Calculated properties

Calculations on oxygen vacancy in amorphous indium–scandium oxide (In:Sc atomic ratio 5:1) (E_F = E_C, 9 sampled sites capable of trapping electrons) with HSE06 (relaxed in HSE06) (remark: a learned potential made the glass; not checked against measurements) yield a share of sites whose stable charge is +2 of 78 % and a share of sites whose stable charge is 0 of 22 %.